DFT results

1. amorphous indium-gallium oxide (3:1 In:Ga), O atom (bonded to 4 In; 3.19 Å from the defect) at an O vacancy holding one H (charge -1; as H on metal; the missing O was bonded to 1 In and 2 Ga; nearest metals Ga at 1.8 Å, In at 2.0 Å, Ga at 2.7 Å, Ga at 3.0 Å and Ga at 3.5 Å): LAK on r2SCAN geometries (remark: such values missed their lab check; a learned potential made the glass; it may ionize in a larger cell; metals trap two of the electrons, and in HSE06 such forms are almost never as stable as charge +1) oxygen-17 quadrupolar coupling C_Q -3.00 MHz
2. low-density a-InGaZnO4 (ρ = 5.53 g/cm³), Ga atom (with a share of the trapped electrons; neighbours O at 1.84, 1.90 and 1.93 Å; nearest metal Zn at 2.34 Å; 1.7 Å from the defect) at an O vacancy (charge 0; the missing O was bonded to 2 Ga and 3 Zn; nearest metals Zn at 1.7 Å, Ga at 1.7 Å, Ga at 2.3 Å, Zn at 2.4 Å and Zn at 2.5 Å): HSE06 ΔSCF on r2SCAN geometries (remark: not checked against measurements; a learned potential made the glass) Ga 2p core-level binding energy shift relative to the Ga average in the defect-free film -0.36 eV
3. gas-phase dissociation ZnCl(OtBu) → ZnCl + OtBu: r2SCAN-D4//ωB97X-D3(BJ) (remark: not checked against measurements) bond cleavage energy at 0 K 3.48 eV
4. Si at the Sc site in the (111)-oriented Al3Sc/TiN coincidence-lattice interface with Ti-terminated TiN, Sc replaced by a solute atom 3.6 Å from the interface, coverage one solute per 0.87 nm², 1 and 4 surface cells matched, relative rotation 0°, TiN strained -3.4% and -3.4%: DFT-r2SCAN (remark: not checked against measurements; an idealized interface, with no sites tried inside the TiN) impurity segregation energy with respect to a substitutional lattice site in bulk Al3Sc (negative if bound) -0.08 eV
5. Sr and Hf co-doped wurtzite AlN (25% and 25% of cation sites, respectively), fully relaxed, single Al24Sr12Hf12N48 SQS, single domain: r2SCAN+rVV10 electronic (clamped-ion) part of the piezoelectric coefficient e33 -0.49 C/m2, internal-strain contribution to the piezoelectric constant e33 2.21 C/m2, elastic constant C33 without internal-strain relaxation 321 GPa
6. a-Al2O3 between two TiN(001) contacts (5.2 extra O/nm²), Al atom (bonded to 4 O at 1.76 to 1.87 Å; bonded to the added O; 3.2 Å into the amorphous Al2O3 from the electrode's outer plane) at interstitial O (2.1 Å into the amorphous Al2O3 from the electrode's outer plane) in a stack: LAK ΔSCF on r2SCAN geometries (remark: atoms' shifts narrowly missed their lab check; one small model of the interface; the stack has a lower, rebuilt form; includes a wider rearrangement of the stack; atoms move off their sites; the oxide's binding energies are probably too high) Al 2p core-level binding energy referenced to E_F and calibrated against one experimental peak 74.70 eV
7. monoclinic (P21/c) ZrO2 with Al on 3.12% of the cation sites, Y on 3.12% of the cation sites and compensating vacancies on 1.56% of the O sites, stress-free, one quasi-random Zr30AlYO63 cell: DFT-HSE06 (remark: not checked against measurements) shortest lattice parameter of the pseudocubic cell 5.159 Å, intermediate pseudo-cubic cell parameter 5.195 Å, maximum pseudocubic lattice parameter 5.307 Å
8. interstitial oxygen in amorphous indium zinc oxide (In:Zn = 1:2), at a site where it rests at charge 0 as a peroxide ion, with O bonded to Zn at 1.97 Å, Zn at 2.08 Å, and O bonded to In at 2.13 Å, In at 2.23 Å, Zn at 2.42 Å: DFT-r2SCAN (remark: a learned potential made the glass; not checked against measurements, and a related check on crystals missed; one site in one model) trap level E_t − E_v (0/−2) 0.70 eV
9. the gas-phase dissociative ionization e⁻ + Fe(C4H6)(CO) → Fe(CO) + 1,3-C4H6⁺ + 2 e⁻, ligand: butadiene: ωB97M-V//ωB97X-D3(BJ) (remark: not checked against measurements; spin-contaminated; a ground state's spin is unsure) thermochemical reaction threshold ΔE(0 K) 11.09 eV
10. (01-12) face of α-AlF3 after addition of one AlF3 formula unit, reaction AlCl3* → AlCl3(g) at the added Al atom (originally bonded to 5 F), 1.92 nm² slab cell: ωB97M-V//r2SCAN+rVV10 (remark: not checked against measurements; a state may be metastable) etch product desorption energy 2.79 eV
11. m-phase HfO2 (space group P21/c) with 12.5% Ce on the cation sublattice in a clustered, adjacent-site configuration, variable-cell relaxation to zero stress, Hf28Ce4O64 supercell: DFT-HSE06 (remark: not checked against measurements) ε_∞ (mean) 4.40
12. isolated Mn⁰–Br⁰ atom pair, energies in the center-of-mass system, collision at zero impact parameter, lowest state found: scalar-relativistic Hartree-Fock (remark: not checked against measurements) minimum internuclear distance at a collision energy of 1 eV 1.858 Å, minimum internuclear distance at a collision energy of 3 eV 1.774 Å, minimum internuclear distance at a collision energy of 10 eV 1.588 Å, minimum internuclear distance at a collision energy of 30 eV 1.330 Å, minimum internuclear distance at a collision energy of 100 eV 1.042 Å, minimum internuclear distance at a collision energy of 300 eV 0.801 Å
13. isolated V⁰–Ir⁰ atom pair, energies in the center-of-mass system, collision at zero impact parameter, lowest state found: scalar-relativistic CCSD(T) (remark: not checked against measurements) minimum internuclear distance at a collision energy of 300 eV 0.847 Å, minimum internuclear distance at a collision energy of 1000 eV 0.636 Å, minimum internuclear distance at a collision energy of 3000 eV 0.4565 Å
14. gas-phase dissociative ionization e⁻ + AsH2(OMe) → AsH(OMe)⁺ + H + 2 e⁻: r2SCAN-D4//ωB97X-D3(BJ) (remark: not checked against measurements) thermochemical reaction threshold ΔE(0 K) 10.92 eV
15. NH2NH on F-precovered Ru(0001) (9.8 F/nm²), slab cell with a surface area of 1.02 nm²: optB88-vdW//rev-vdW-DF2 (remark: the same calculation in rev-vdW-DF2 missed its lab check on clean surfaces) ΔE_f [NH3(g)/H2(g) reference] -0.54 eV, ΔΔE_ads vs. clean surface (positive = weaker binding) -0.62 eV
16. gaseous Mg(NMe2)(OH), name: (dimethylamido)(hydroxo)magnesium: ωB97M-V//ωB97X-D3(BJ) (remark: not checked against measurements) ionization energy without geometry relaxation 7.58 eV, adiabatic electron affinity (AEA) 0.28 eV, VDE (anion) 0.88 eV